Computed values

Formula & Space group & Case & Functional & Nearest-neighbour distance of C in the bulk, charge state 0 [angstrom] & q_Löwdin(C), bulk, defect charge 0 [e] & ΔV_rel (bulk, q = 0) [Å^3] \\
\hline
SiC & P63mc & C on Si's site at the threading edge (a-type) dislocation, 4H polytype, Burgers vector 1/3⟨11-20⟩, line along [0001], glide plane (1-100), lowest core structure found, one defect per 10.1 Å of line & r2SCAN & 1.67 & 0.11 & -9.8 \\